DFT results

According to HSE06 + SOC, electron carriers in tetragonal Ag4TeO5 (space group I4/m, no. 87) has a highest power factor over relaxation time (300 K) of 2.9 ×10¹⁰ W/(m K² s), a highest power factor over relaxation time (600 K) of 8.0 ×10¹⁰ W/(m K² s) and a highest power factor over relaxation time (900 K) of 14 ×10¹⁰ W/(m K² s). According to HSE06 + SOC, electron carriers in monoclinic strontium zirconium fluoride SrZr2F10 (space group C2/c, no. 15) has a highest power factor over relaxation time (300 K) of 6.7 ×10¹⁰ W/(m K² s), a highest power factor over relaxation time (600 K) of 12 ×10¹⁰ W/(m K² s) and a highest power factor over relaxation time (900 K) of 14 ×10¹⁰ W/(m K² s). At the HSE06 + SOC level, holes in triclinic barium bismuth oxide Ba8Bi4O17 (space group P1, no. 1) shows a highest power factor over relaxation time (300 K) of 4.3 ×10¹⁰ W/(m K² s), a highest power factor over relaxation time (600 K) of 7.9 ×10¹⁰ W/(m K² s) and a highest power factor over relaxation time (900 K) of 11 ×10¹⁰ W/(m K² s). According to r2SCAN + SOC, holes in orthorhombic Bi2SeS2 (space group Immm, no. 71) (remark: The undoped crystal's own electrons and holes change the coefficient by 10 μV/K or more up to 10¹⁹ per cm³ at 600 K and up to 10²⁰ at 900 K, and the second set's often at heavier doping and lower temperature too. Those values, of which some even have their sign reversed, hang on the gap, and on giving electrons and holes the same relaxation time. r2SCAN usually makes a gap too narrow. HSE06 gives these bands a gap of 0.41 eV) has a highest power factor over relaxation time (with a coefficient of at least 100 microvolt per K, 300 K) of 13 ×10¹⁰ W/(m K² s).